| Crystal | Space group | System | Method | Remark | Result |
|---|---|---|---|---|---|
| NaHg | Cmcm | r²SCAN geometry, c < a < b setting | HSE06 + Boltzmann transport with a constant mean free path | the same calculation in r2SCAN missed its lab check; so anisotropic that a polycrystal's value can lie far from the mean | ordinary weak-field Hall coefficient at 295 K (negative if electron-like) (field along a) -4.62 ×10⁻¹⁰ m³/C; ordinary weak-field Hall coefficient at 295 K (negative if electron-like) (field along b) -3.29 ×10⁻¹⁰ m³/C; ordinary weak-field Hall coefficient at 295 K (negative if electron-like) (field along c) -4.90 ×10⁻¹⁰ m³/C; ordinary weak-field Hall coefficient at 295 K (negative if electron-like) (averaged over directions) -4.27 ×10⁻¹⁰ m³/C |
| La₅Pb₃P | P6₃/mcm | crystal structure from r2SCAN | r²SCAN+SOC + Boltzmann transport with a constant relaxation time | the same calculation in r2SCAN missed its lab check on Hall coefficients for a constant mean free path; its Fermi surface is small, so slight doping could change this greatly; the mean Hall coefficient's sign depends on the scattering that is assumed | ordinary weak-field Hall coefficient at 295 K (negative if electron-like) (field along a) -106 ×10⁻¹⁰ m³/C; ordinary weak-field Hall coefficient at 295 K (negative if electron-like) (field along c) -623 ×10⁻¹⁰ m³/C; ordinary weak-field Hall coefficient at 295 K (negative if electron-like) (averaged over directions) -278 ×10⁻¹⁰ m³/C |